Computed values

crystal	case	theory	remark	result
amorphous-phase InGaZnO₄	O atom (bonded to 2 In, 1 Ga and 1 Zn; 3.20 Å from the defect) at an O vacancy holding one H (charge -1; as H on metal; the missing O was bonded to 1 Ga and 3 Zn; nearest metals Zn at 1.6 Å, Zn at 1.8 Å, Ga at 1.9 Å, Zn at 2.0 Å and In at 3.4 Å)	LAK on r²SCAN geometries	such values missed their lab check; a learned potential made the glass; metals trap two of the electrons, and in HSE06 such forms are almost never as stable as charge +1	quadrupole coupling C_Q of ¹⁷O -2.76 MHz
amorphous oxide with a metal composition of In:Ga:Zn = 3:1:2	O atom (bonded to 1 In, 1 Ga and 2 Zn; to 2 In and 2 Zn without the defect; 2.83 Å from the defect) at interstitial H (charge -1; as a hydroxyl; nearest metals In at 2.5 Å, In at 2.6 Å, Zn at 2.6 Å, Zn at 2.7 Å and Zn at 2.7 Å)	LAK on r²SCAN geometries	such values missed their lab check; a learned potential made the glass; metals trap two of the electrons, and in HSE06 such forms are almost never as stable as charge +1; includes a lasting rearrangement of the glass	quadrupole coupling C_Q of ¹⁷O 1.98 MHz
amorphous In-Zn oxide (In:Zn = 1:3)	O atom (bonded to 2 In and 2 Zn; to 1 In and 2 Zn without the defect; 3.68 Å from the defect) at an O vacancy (charge +2; the missing O was bonded to 4 Zn; nearest metals Zn at 1.5 Å, Zn at 1.9 Å, Zn at 2.8 Å, Zn at 2.9 Å and Zn at 3.0 Å)	HSE06 on r²SCAN geometries	such values missed their lab check; a learned potential made the glass; includes a lasting rearrangement of the glass	quadrupole coupling C_Q of ¹⁷O -1.41 MHz
amorphous InZnO_x (In/Zn = 2/1)	O atom (bonded to 3 In and 1 Zn at 1.99 to 2.23 Å), quenched sample no. 6, free of defects	LAK on r²SCAN geometries	such values missed their lab check; a learned potential made the glass	quadrupole coupling C_Q of ¹⁷O 3.44 MHz
amorphous In-Ga-Zn oxide (In:Ga:Zn = 1:3:2)	O atom (bonded to 3 In and 1 Ga; to 2 In and 1 Ga without the defect; 2.87 Å from the defect) at interstitial H (charge +1; as a hydroxyl; nearest metals Zn at 2.2 Å, Zn at 2.4 Å, In at 2.6 Å, Zn at 2.6 Å and Ga at 2.9 Å)	HSE06 on r²SCAN geometries	such values missed their lab check; a learned potential made the glass	quadrupole coupling C_Q of ¹⁷O -3.39 MHz
amorphous oxide with a metal composition of In:Ga:Zn = 2:1:3	O atom (bonded to 1 In, 1 Ga and 2 Zn at 1.87 to 2.31 Å), quenched sample no. 4, free of defects	LAK on r²SCAN geometries	such values missed their lab check; a learned potential made the glass; the sign means little, as η is near 1	quadrupole coupling C_Q of ¹⁷O -2.69 MHz
amorphous oxide with a metal composition of In:Ga:Zn = 2:1:2	O atom (bonded to 2 In and 2 Zn at 1.99 to 2.19 Å), quenched sample no. 6, free of defects	LAK on r²SCAN geometries	such values missed their lab check; a learned potential made the glass	quadrupole coupling C_Q of ¹⁷O 1.62 MHz
amorphous oxide with a metal composition of In:Ga:Zn = 5:1:6	O atom (bonded to 3 In and 1 Zn; 3.08 Å from the defect) at an O vacancy with one H 3.3 Å away (charge -1; as H on metal; the missing O was bonded to 2 In and 2 Zn; the metals nearest to the vacant site are In at 1.6 Å, Zn at 1.8 Å, Zn at 2.0 Å, Zn at 2.3 Å and Zn at 3.6 Å)	LAK on r²SCAN geometries	such values missed their lab check; a learned potential made the glass; it may ionize in a larger cell; metals trap two of the electrons, and in HSE06 such forms are almost never as stable as charge +1	quadrupole coupling C_Q of ¹⁷O 1.71 MHz
amorphous oxide with a metal composition of In:Ga:Zn = 1:4:1	O atom (bonded to 3 In and 1 Ga at 2.03 to 2.23 Å), quenched sample no. 7, free of defects	r²SCAN with semicore states	such values missed their lab check; a learned potential made the glass	quadrupole coupling C_Q of ¹⁷O 2.39 MHz
amorphous In-Ga oxide (In:Ga = 3:1)	O atom (bonded to 1 In and 2 Ga; to 2 Ga without the defect; 2.45 Å from the defect) at interstitial H (charge -1; as H on metal; nearest metals Ga at 1.7 Å, In at 2.3 Å, Ga at 2.9 Å, Ga at 3.2 Å and In at 3.3 Å)	LAK on r²SCAN geometries	such values missed their lab check; a learned potential made the glass; usually not the lowest form at this charge	quadrupole coupling C_Q of ¹⁷O -3.14 MHz
amorphous GaZnO_x (Ga/Zn = 1/5)	O atom (bonded to 4 Zn at 1.96 to 2.01 Å), quenched sample no. 5, free of defects	LAK on r²SCAN geometries	such values missed their lab check; a learned potential made the glass	quadrupole coupling C_Q of ¹⁷O 0.97 MHz
amorphous-phase Ga₂O₃	O atom (bonded to 3 Ga; 3.80 Å from the defect) at an O vacancy holding one H (charge -1; as H on metal; the missing O was bonded to 3 Ga; nearest metals Ga at 1.5 Å, Ga at 1.7 Å, Ga at 2.0 Å, Ga at 3.1 Å and Ga at 3.3 Å)	DFT (r2SCAN)	such values missed their lab check; a learned potential made the glass; metals trap two of the electrons	quadrupole coupling C_Q of ¹⁷O 5.44 MHz; field-gradient asymmetry η 0.35
amorphous In2O3	O atom (bonded to 4 In; 3.70 Å from the defect) at interstitial H (charge -1; as a hydroxyl; nearest metals In at 2.5 Å, In at 2.6 Å, In at 2.6 Å, In at 2.7 Å and In at 3.0 Å)	LAK on r²SCAN geometries	such values missed their lab check; a learned potential made the glass; it may ionize in a larger cell; metals trap two of the electrons, and in HSE06 such forms are almost never as stable as charge +1; includes a lasting rearrangement of the glass	quadrupole coupling C_Q of ¹⁷O 2.74 MHz
amorphous In-Zn oxide (In:Zn = 1:5)	O atom (bonded to 4 Zn; 3.36 Å from the defect) at interstitial H (charge +1; as a hydroxyl; nearest metals Zn at 2.3 Å, Zn at 2.4 Å, Zn at 2.5 Å, Zn at 2.6 Å and Zn at 3.1 Å)	HSE06 on r²SCAN geometries	such values missed their lab check; a learned potential made the glass; the sign means little, as η is near 1	quadrupole coupling C_Q of ¹⁷O -2.08 MHz
amorphous In-Ga oxide (In:Ga = 1:1)	O atom (bonded to 1 In and 2 Ga; 1.59 Å from the defect) at interstitial H (charge +1; as a hydroxyl; nearest metals Ga at 2.4 Å, In at 2.6 Å, In at 2.6 Å, In at 2.7 Å and In at 2.9 Å)	DFT (r2SCAN)	such values missed their lab check; a learned potential made the glass	quadrupole coupling C_Q of ¹⁷O 3.10 MHz; field-gradient asymmetry η 0.61
amorphous In-Ga oxide (In:Ga = 1:2)	O atom (bonded to 1 In and 2 Ga; 3.06 Å from the defect) at an O vacancy holding two H (charge +2; as one H on metal and a hydroxyl; the missing O was bonded to 2 In and 1 Ga; nearest metals Ga at 1.9 Å, In at 2.7 Å, Ga at 3.0 Å, Ga at 3.2 Å and In at 3.4 Å)	DFT (r2SCAN)	such values missed their lab check; a learned potential made the glass	quadrupole coupling C_Q of ¹⁷O 4.64 MHz; field-gradient asymmetry η 0.79
amorphous InGaO_x (In/Ga = 1/5)	O atom (bonded to 3 Ga; 3.00 Å from the defect) at an O vacancy holding two H (charge 0; as two H on metals; the missing O was bonded to 1 In and 2 Ga; nearest metals Ga at 2.0 Å, In at 2.0 Å, Ga at 2.4 Å, Ga at 3.0 Å and Ga at 3.2 Å)	LAK on r²SCAN geometries	such values missed their lab check; a learned potential made the glass	quadrupole coupling C_Q of ¹⁷O 5.19 MHz
amorphous oxide with a metal composition of In:Ga:Zn = 1:3:6	O atom (bonded to 1 Ga and 3 Zn; 3.65 Å from the defect) at interstitial H (charge +1; as a hydroxyl; nearest metals Ga at 2.4 Å, Ga at 2.5 Å, Zn at 2.8 Å, In at 3.4 Å and Zn at 3.5 Å)	LAK on r²SCAN geometries	such values missed their lab check; a learned potential made the glass	quadrupole coupling C_Q of ¹⁷O -2.85 MHz
amorphous In-Zn oxide (In:Zn = 1:2)	O atom (bonded to 3 In and 1 Zn; 3.23 Å from the defect) at interstitial H (charge +1; as a hydroxyl; nearest metals Zn at 2.4 Å, Zn at 2.5 Å, Zn at 2.6 Å, Zn at 2.7 Å and In at 2.7 Å)	DFT (r2SCAN)	such values missed their lab check; a learned potential made the glass; the sign means little, as η is near 1	quadrupole coupling C_Q of ¹⁷O -1.47 MHz; field-gradient asymmetry η 0.94
amorphous GaZnO_x (Ga/Zn = 5/1)	O atom (bonded to 4 Ga at 1.87 to 2.11 Å), quenched sample no. 5, free of defects	r²SCAN with semicore states	such values missed their lab check; a learned potential made the glass	quadrupole coupling C_Q of ¹⁷O 2.66 MHz
amorphous oxide with a metal composition of In:Ga:Zn = 10:1:1	O atom (bonded to 4 In; 2.82 Å from the defect) at an O vacancy holding one H (charge -1; as H on metal; the missing O was bonded to 4 In; nearest metals In at 1.7 Å, In at 1.9 Å, In at 2.6 Å, In at 2.6 Å and In at 4.0 Å)	LAK on r²SCAN geometries	such values missed their lab check; a learned potential made the glass; it may ionize in a larger cell; metals trap two of the electrons, and in HSE06 such forms are almost never as stable as charge +1	quadrupole coupling C_Q of ¹⁷O 2.66 MHz
amorphous oxide with a metal composition of In:Ga:Zn = 2:3:1	O atom (bonded to 3 Ga; 2.76 Å from the defect) at an O vacancy holding two H (charge +2; as one H on metal and a hydroxyl; the missing O was bonded to 1 In, 2 Ga and 1 Zn; nearest metals Ga at 1.8 Å, Ga at 2.3 Å, In at 2.4 Å, Zn at 2.8 Å and Ga at 3.4 Å)	LAK on r²SCAN geometries	such values missed their lab check; a learned potential made the glass	quadrupole coupling C_Q of ¹⁷O 4.61 MHz
amorphous In-Ga-Zn oxide (In:Ga:Zn = 4:1:1)	O atom (bonded to 2 In and 1 Ga; 2.63 Å from the defect) at an O vacancy holding two H (charge 0; as two H on metals; the missing O was bonded to 3 In and 1 Zn; nearest metals In at 2.2 Å, Zn at 2.2 Å, In at 2.3 Å, In at 2.5 Å and Ga at 3.2 Å)	DFT (r2SCAN)	such values missed their lab check; a learned potential made the glass	quadrupole coupling C_Q of ¹⁷O 3.03 MHz; field-gradient asymmetry η 0.46
amorphous In-Ga-Zn oxide (In:Ga:Zn = 5:1:3)	O atom (bonded to 4 In; 3.09 Å from the defect) at an O vacancy holding two H (charge 0; as two H on metals; the missing O was bonded to 2 In and 2 Zn; nearest metals In at 2.1 Å, Zn at 2.3 Å, In at 2.4 Å, Zn at 2.6 Å and Zn at 3.7 Å)	HSE06 on r²SCAN geometries	such values missed their lab check; a learned potential made the glass	quadrupole coupling C_Q of ¹⁷O -2.11 MHz
amorphous GaZnO_x (Ga/Zn = 1/2)	O atom (bonded to 1 Ga and 2 Zn; 2.35 Å from the defect) at interstitial H (charge -1; as a hydroxyl; nearest metals Zn at 2.3 Å, Zn at 2.4 Å, Zn at 2.4 Å, Zn at 2.7 Å and Ga at 2.9 Å)	HSE06 on r²SCAN geometries	such values missed their lab check; a learned potential made the glass; it may ionize in a larger cell; metals trap two of the electrons, and in HSE06 such forms are almost never as stable as charge +1; includes a lasting rearrangement of the glass	quadrupole coupling C_Q of ¹⁷O 5.47 MHz
amorphous GaZnO_x (Ga/Zn = 1/1)	O atom (bonded to 1 Ga and 2 Zn; 3.32 Å from the defect) at interstitial H (charge -1; as a hydroxyl; nearest metals Zn at 2.2 Å, Zn at 2.3 Å, Zn at 2.4 Å, Zn at 2.5 Å and Zn at 2.8 Å)	LAK on r²SCAN geometries	such values missed their lab check; a learned potential made the glass; metals trap two of the electrons; includes a lasting rearrangement of the glass	quadrupole coupling C_Q of ¹⁷O 4.71 MHz
amorphous oxide with a metal composition of In:Ga:Zn = 1:1:4	O atom (bonded to 1 In and 3 Zn; 3.87 Å from the defect) at interstitial H (charge -1; as a hydroxyl; nearest metals Zn at 2.5 Å, In at 2.6 Å, Zn at 2.9 Å, In at 2.9 Å and Zn at 3.4 Å)	HSE06 on r²SCAN geometries	such values missed their lab check; a learned potential made the glass; metals trap two of the electrons, and in HSE06 such forms are almost never as stable as charge +1; includes a lasting rearrangement of the glass	quadrupole coupling C_Q of ¹⁷O -3.34 MHz
amorphous In-Zn oxide (In:Zn = 1:1)	O atom (bonded to 4 In at 2.06 to 2.51 Å), defect-free, quenched sample 5	LAK on r²SCAN geometries	such values missed their lab check; a learned potential made the glass	quadrupole coupling C_Q of ¹⁷O -2.25 MHz
amorphous InZnO_x (In/Zn = 5/1)	O atom (bonded to 3 In; 3.37 Å from the defect) at interstitial H (charge -1; as a hydroxyl; nearest metals Zn at 2.4 Å, In at 2.6 Å, In at 2.6 Å, In at 2.7 Å and In at 2.9 Å)	LAK on r²SCAN geometries	such values missed their lab check; a learned potential made the glass; metals trap two of the electrons, and in HSE06 such forms are almost never as stable as charge +1; includes a lasting rearrangement of the glass	quadrupole coupling C_Q of ¹⁷O 3.16 MHz
amorphous GaZnO_x (Ga/Zn = 2/1)	O atom (bonded to 2 Ga and 1 Zn; 3.07 Å from the defect) at interstitial H (charge -1; as a hydroxyl; nearest metals Ga at 2.2 Å, Ga at 2.2 Å, Zn at 2.4 Å, Ga at 2.9 Å and Ga at 3.1 Å)	DFT (r2SCAN)	such values missed their lab check; a learned potential made the glass; metals trap two of the electrons	quadrupole coupling C_Q of ¹⁷O 5.85 MHz; field-gradient asymmetry η 0.31
amorphous oxide with a metal composition of In:Ga:Zn = 2:1:1	O atom (bonded to 2 In and 1 Zn at 1.96 to 2.10 Å), quenched sample no. 8, free of defects	r²SCAN with semicore states	such values missed their lab check; a learned potential made the glass	quadrupole coupling C_Q of ¹⁷O 5.77 MHz
amorphous In-Ga-Zn oxide (In:Ga:Zn = 4:2:3)	O atom (bonded to 2 In and 1 Ga; 2.55 Å from the defect) at an O vacancy holding one H (charge -1; as H on metal; the missing O was bonded to 2 In and 1 Ga; nearest metals In at 1.8 Å, In at 1.8 Å, Ga at 2.1 Å, In at 3.1 Å and Ga at 3.2 Å)	DFT (r2SCAN)	such values missed their lab check; a learned potential made the glass; it may ionize in a larger cell; metals trap two of the electrons, and in HSE06 such forms are almost never as stable as charge +1	quadrupole coupling C_Q of ¹⁷O 4.13 MHz; field-gradient asymmetry η 0.45